Computed values

formula & symmetry & theory & volume [Å³/atom] \\
\hline
Ti5TaN6 & C2/m & r2SCAN & 9.7 \\